Calculated properties

Within transition-state theory on r2SCAN+rVV10, the reaction AsH3(g) + CH3* → AsH2* + CH4(g) (exchange with a surface group; the molecule's H atom bonds to the surface group's C atom, and the rest of the molecule stays on the surface) at a surface Ga atom on (110)-oriented GaP surface, otherwise free of adsorbates (H on an adjacent P atom, 1.25 nm² surface cell) (remark: not checked against measurements) is found to have a log10 reaction rate (s⁻¹ per free site, from the gas, 1 Torr, 400 °C) of -0.3, a log10 reaction rate (s⁻¹ per free site, from the gas, 1 Torr, 550 °C) of 0.0, a log10 reaction rate (s⁻¹ per free site, from the gas, 1 Torr, 700 °C) of 0.3, a log10 of the rate constant (s⁻¹) for reaction from the adsorbed state at 400 °C of 4.6, a log10 of the rate constant (s⁻¹) for reaction from the adsorbed state at 550 °C of 5.9 and a log10 of the rate constant (s⁻¹) for reaction from the adsorbed state at 700 °C of 6.8.
Within PBEsol (partly with r2SCAN force constants) + T-matrix and Boltzmann transport, interstitial B in diamond-cubic Ge (Fd-3m) (charge -1, no free-carrier scattering, 1e20 defects/cm³) (remark: the same calculation in r2SCAN missed its lab check on dopants that give free carriers; rough, as its electronic state depends on the k-points; the host's gap nearly or wholly closes in this functional; sensitive to a small gap between the defect's levels) is found to have a mean inverse phonon lifetime at 0.5 THz from defect-induced force-constant changes alone of 0.17 ns⁻¹, a mean inverse phonon lifetime at 1 THz from defect-induced force-constant changes alone of 4.8 ns⁻¹, a mean inverse phonon lifetime at 1.5 THz from defect-induced force-constant changes alone of 120 ns⁻¹, a mean inverse phonon lifetime at 2 THz from defect-induced force-constant changes alone of 88 ns⁻¹, a mean inverse phonon lifetime at 3 THz from defect-induced force-constant changes alone of 84 ns⁻¹ and a mean inverse phonon lifetime at 4 THz from defect-induced force-constant changes alone of 67 ns⁻¹.
Within CCSD(T)//ωB97X-D3(BJ), the gas-phase dissociative electron attachment e⁻ + AlCl2(NEt2) → AlCl2 + NEt2⁻ (remark: not checked against measurements) is found to have a 0 K thermochemical threshold energy of 3.32 eV.
Within LAK on r2SCAN geometries, an H atom (neighbours Ga at 1.57 Å (which has 3 O), Zn at 1.95 Å (4 O); nearest O at 2.36 and 2.57 Å) at an O vacancy with one H 3.3 Å away (charge 0; as H on metal; the missing O was bonded to 1 Ga and 3 Zn; the metals nearest to the vacant site are Ga at 1.7 Å, In at 1.9 Å, Zn at 2.2 Å, Ga at 3.3 Å and In at 3.8 Å) in a-InGaZnO (In:Ga:Zn = 3:2:1) (remark: not checked against measurements; a learned potential made the glass; this form is never the stable one in HSE06) is found to have an isotropic hyperfine coupling a_iso(¹H) of 5.8 MHz, a ¹H hyperfine coupling tensor principal component (smallest in magnitude) of 4.5 MHz, a principal hyperfine parameter A_ii of ¹H (second largest in magnitude) of 4.8 MHz and a principal ¹H hyperfine coupling constant of greatest magnitude of 8.3 MHz.
A surface O atom (bonded to 2 Si, and to La of the adsorbate; 1.7 Å below the adsorbate-free surface's top heavy atom) beside the adsorbed product of the step O-La(C5H5)2* + O3 → O-La(C5H5)(C5H5O3)* (earlier: LaCp3 binds at O-H and loses Cp as CpH) on low-cristobalite SiO2 (101) facet terminated by single silanols at 4.9/nm² (adsorbate coverage of 0.61 per nm²) was studied in PBEsol ΔSCF on r2SCAN+rVV10 geometries (remark: its lab check passed, but had no case like this; the product may have lower forms), where its O 1s binding energy (referenced to the vacuum level of the adsorbate-free surface, calibrated to one measured line) equals 538.37 eV and its ΔBE(O 1s) vs. the substrate peak equals 0.43 eV.
A Ga atom (with a share of the trapped electrons; neighbours O at 1.81, 1.98 and 2.02 Å; nearest metal Ga at 2.32 Å; 2.51 Å from the defect) at an O vacancy holding one H (charge -1; as H on metal; the missing O was bonded to 3 Ga; nearest metals Ga at 1.8 Å, Ga at 1.8 Å, Ga at 2.5 Å, Ga at 3.4 Å and Ga at 3.7 Å) in amorphous gallium-zinc oxide (5:1 Ga:Zn) was studied in LAK on r2SCAN geometries (remark: such values missed their lab check; a learned potential made the glass; metals trap two of the electrons), where its quadrupole interaction constant C_Q of the ⁷¹Ga nucleus equals -37.0 MHz and its quadrupolar asymmetry parameter η_Q equals 0.34.
A Ga atom (with a share of the trapped electrons; neighbours O at 1.84, 1.90 and 2.03 Å; nearest metal Zn at 2.56 Å; 1.59 Å from the defect) at an O vacancy (charge 0; the missing O was bonded to 2 In, 1 Ga and 1 Zn; nearest metals Ga at 1.6 Å, In at 1.9 Å, Zn at 2.3 Å, In at 2.7 Å and Ga at 3.0 Å) in a-InGaZnO (In:Ga:Zn = 1:1:2) was studied in HSE06 on r2SCAN geometries (remark: such values missed their lab check; a learned potential made the glass; includes a lasting rearrangement of the glass), where its quadrupole interaction constant C_Q of the ⁷¹Ga nucleus equals 23.6 MHz and its quadrupolar asymmetry parameter η_Q equals 0.65.
Within r2SCAN on HSE06 geometries, B_Al-H_i in w-AlN (charge 0, spin 1/2, about Cs symmetry, nucleus: Al with 4 N at 1.87 to 1.90 Å, 4.78 Å from the atom with the most spin, mean of 2 alike) (remark: this charge is never the stable one; the isotropic part lacks core polarization) is found to have an isotropic component of the aluminum-27 hyperfine interaction of 14.9 MHz and a ²⁷Al dipolar hyperfine coupling b (A_∥ = a_iso + 2b) of 0.84 MHz.
Within rev-vdW-DF2, the bimolecular surface step from Al(N(CH3)2)3* + NiCl2* to Al(N(CH3)2)3Cl* + NiCl* on NiAl(100) terminated by Al atoms (remark: close to its periodic image, so may depend on the cell's size) is found to have a Ni-Cl bond length in the transition state (breaking bond) of 4.28 Å, an Al-Cl bond length in the transition state (forming bond) of 2.54 Å, a transition-state imaginary-mode wavenumber with immobile slab atoms, sign dropped of 38 1/cm, a transition-state net Bader charge of the adsorbate of -3.45 e and a zero-point energy correction to the forward activation energy of 0.02 eV.
Within PBE0-D3(BJ) on r2SCAN+rVV10 geometries, the reaction La-O + H2O → La-OH + H-O of one molecule with one La-O bond in non-crystalline La2O3 (attack at La 6-fold coordinated by O, leaving O 3-fold coordinated by La at 105° and 106° to the reacting bond, one 2.39 Å bond chosen for low product energy) (remark: a learned potential made the glass; the molecule falls apart with no barrier; the attacked bond doesn't fully break) is found to have a calculated Γ-point band gap of the product supercell of 5.70 eV.
Vanadium (V, which isn't a vacancy) on Si's site in 4H-SiC (P63mc) (4H polytype, charge -1, spin 1, on the quasi-cubic site of Si, about C3v symmetry) was studied in PBEsol on HSE06 geometries, where its total spin population on the C atoms equals 0.09 electrons, its total spin population on the Si atoms equals 0.21 electrons and its total spin population on the V atoms equals 1.70 electrons.
Within LAK on r2SCAN geometries, a Ga atom (neighbours O at 1.85, 1.87 and 1.91 Å; H at 1.55 Å; nearest metal Ga at 3.09 Å; 1.55 Å from the defect) at interstitial H (charge -1; as H on metal; nearest metals Ga at 1.6 Å, Ga at 2.5 Å, Zn at 2.7 Å, Ga at 2.8 Å and Zn at 3.0 Å) in amorphous gallium-zinc oxide (1:1 Ga:Zn) (remark: such values missed their lab check; a learned potential made the glass; usually not the lowest form at this charge; includes a lasting rearrangement of the glass) is found to have a quadrupole interaction constant C_Q of the ⁷¹Ga nucleus of -23.1 MHz and a quadrupolar asymmetry parameter η_Q of 0.28.
Br trapped at a vacancy in Ta (Im-3m) (Br next to 11 Ta, including the vacancy's formation, Br taken from Br2 gas) was studied in PBEsol on rescaled r2SCAN geometries (remark: not checked against measurements), where its solution energy E_sol excluding zero-point energy equals 1.86 eV and its heat of solution with the ZPE correction calculated in r2SCAN equals 1.86 eV.
Within DD-PBE0 on HSE06 geometries, Ga_Hf-Ti_Hf in HfZrO4 (Pc, #7) (polar orthorhombic, layer-by-layer Hf/Zr ordering on (001), defect charge 0, total spin 1/2, defect point group ≈ C1) (remark: a lower, rearranged state exists) is found to have a total spin population on the Ga atoms of 0.00 electrons, a total spin population on the Hf atoms of 0.00 electrons, a total spin population on the O atoms of 1.05 electrons, a total spin population on the Ti atoms of -0.03 electrons and a total spin population on the Zr atoms of -0.01 electrons.
a Si vacancy near the interface of SiO2 on the (1-100) face of 4H-SiC (on the 4H-SiC side, 5.5 Å from interface 1, site with 4 C nearest neighbors) was studied in TASK (remark: one site in one model; a metastable level in HSE06; the defect moves or rebonds away from this site; the same calculation in HSE06 missed its lab check), where its defect level (+1/-1) above E_V of 4H-SiC equals 1.45 eV.
Within rev-vdW-DF2, HCO adsorbed on Ru(0001) with an O precoverage of 11.8 nm⁻² (periodic surface cell of 1.02 square nanometres) (remark: this method missed its lab check on clean surfaces; an adsorbed state may be short-lived) is found to have an adsorption energy relative to that on the clean surface (positive = destabilized) of 0.78 eV.